Within r2SCAN, Nb on Hf's site next to a vacancy of O in monoclinic HfO2 (P21/c) (on the O site with 4 Hf neighbours at a mean 2.20 Å, net spin 1 μB at charge -2 and 2 μB at charge -3, in a metastable form at charge -3) (remark: one charge would lose its carrier to a band; such barriers missed their lab check, and real ones can be far lower) is found to have a classical e⁻ capture barrier (CCD curve crossing, q_initial = -2) of 0.33 eV.

Interstitial Re in diamond cubic Si (Fd-3m) (net spin 1 μB at charge 0 and 2 μB at charge -1) was studied in DD-r²SCAN (remark: the spin is unsure; such barriers missed their lab check, and real ones can be far lower), where its classical e⁻ capture barrier (CCD curve crossing, q_initial = 0) equals 0.19 eV and its activation barrier for capture of an electron at charge 0, Marcus model equals 0.16 eV.

A gallium interstitial in gallium nitride (GaN) (spin magnetic moments of 0 and 1 μB in charge states +3 and +2, respectively) was studied in HSE06 (remark: from an extrapolated curve; such barriers missed their lab check, and real ones can be far lower), where its classical e⁻ capture barrier (CCD curve crossing, q_initial = +3) equals 0.05 eV, its activation barrier for capture of an electron at charge +3, Marcus model equals 0.05 eV and its nonradiative hole capture barrier in the Marcus approximation, charge state +2 before capture equals 0.44 eV.

Re on Si's site in beta-Si3N4 (P63/m) (net spin 1 μB at charge -4 and 2 μB at charge -5, in a metastable form at charge -5) was studied in r2SCAN (remark: one charge is never the lowest (negative U); an unsure charge correction; one charge would lose its carrier to a band; such barriers missed their lab check, and real ones can be far lower), where its classical e⁻ capture barrier (CCD curve crossing, q_initial = -4) equals 0.36 eV and its activation barrier for capture of an electron at charge -4, Marcus model equals 0.35 eV.

N on O's site in β-Ga2O3 (C2/m) (on the O site with 4 Ga neighbours at a mean 2.01 Å, net spin 1 μB at charge 0 and 0 μB at charge -1, in a metastable form at charge 0) was studied in DD-r²SCAN (remark: the host also self-traps holes; from an extrapolated curve; such barriers missed their lab check, and real ones can be far lower), where its classical thermal barrier for hole capture from the 1D configuration-coordinate model, starting charge state -1 equals 0.46 eV.

Within r2SCAN, C on Si's site next to interstitial H in 4H-SiC (P63mc) (on the hexagonal site of Si, net spin 0 μB at charge +1 and 1 μB at charge 0, in a metastable form at charge +1) (remark: such barriers missed their lab check, and real ones can be far lower) is found to have a classical e⁻ capture barrier (CCD curve crossing, q_initial = +1) of 1.47 eV, an activation barrier for capture of an electron at charge +1, Marcus model of 1.20 eV, a classical thermal barrier for hole capture from the 1D configuration-coordinate model, starting charge state 0 of 0.42 eV and a nonradiative hole capture barrier in the Marcus approximation, charge state 0 before capture of 0.43 eV.

Tellurium substituting for oxygen in baddeleyite (zirconia) (3-fold Zr-coordinated O site, mean distance 2.09 Å, total magnetic moment 0 μB for q = +2 and 1 μB for q = +1, metastable configuration for q = +1) was studied in r2SCAN (remark: it has rearranged away from the named sites; one charge is never the lowest (negative U); from an extrapolated curve; such barriers missed their lab check, and real ones can be far lower), where its classical e⁻ capture barrier (CCD curve crossing, q_initial = +2) equals 0.01 eV.

The hydrogen interstitial in ordered Hf0.5Zr0.5O2 (Pc) (spin magnetic moments of 0 and 1 μB in charge states +1 and 0, respectively) was studied in DD-r²SCAN (remark: one charge is never the lowest (negative U); from an extrapolated curve; such barriers missed their lab check, and real ones can be far lower), where its classical e⁻ capture barrier (CCD curve crossing, q_initial = +1) equals 0.03 eV and its activation barrier for capture of an electron at charge +1, Marcus model equals 0.05 eV.